Compound  Space group  Case  Theory  Remark  Work function [eV]  lab value
monoclinic TaMo(100)  C2/m  7.9 Å film  hybrid DFT (HSE06)  -  3.85  -
SrMgZn2Ge2  -  (11-20)-oriented film, about 9 Å thick (on the ordered crystal's own axes), with Cd for the outermost Zn  hybrid DFT (HSE06)  -  3.39  -
rhombohedral Rh2Co3(10-11)  R-3m  4.5 Å film  DFT (r2SCAN)  -  4.65  -
La3FeAl3Si2  P-62m  (10-10) surface, 6.1 Å film  PBEsol+SOC  -  2.90  -
tetragonal YNiP2(100)  I-4m2  9.4 Å film  hybrid DFT (HSE06)  -  3.98  -
orthorhombic TaPt2Ni(100)  Pmmn  11.0 Å film  DFT (PBEsol)  -  5.08  -
tetragonal Hf5C4N(001)  I4/m  6.9 Å film  optPBE-vdW  -  3.52  -
Pd3Cu  -  (0001)-oriented film, about 9 Å thick, with Au for the outermost Cu  AM05  -  5.37  -
tetragonal RuPt(110)  P4/mmm  5.7 Å film  vdW-DF3-opt1  -  5.41  -
TaMnTe2  P21/c  sheet, 1 layer  DFT-LDA  -  4.47  -
tetragonal HfZr2Zn3(101)  P4/mmm  12.4 Å film  hybrid DFT (HSE06)  -  3.86  -
tetragonal ZrTaCoSi2(100)  I-4m2  5.7 Å film  hybrid DFT (HSE06)  doubtful  4.00  -
Ti  P6/mmm  (10-11) surface, 11.4 Å film  SG4  -  3.92  Ti (hcp, P63/mmc): work function = 4.33 eV
Mn2FeAl3  P4/mmm  (101) surface, 5.4 Å film  DFT (r2SCAN)  doubtful  4.04  -
O3-CoO2  -  two-dimensional crystal, 1 layer  r²SCAN+D3(BJ)  -  8.01  -
VGaO2  -  (11-20)-oriented film, about 8 Å thick (on the ordered crystal's own axes), with In for the outermost Ga  hybrid DFT (HSE06)  doubtful: this k-mesh is coarse for a metal  3.76  -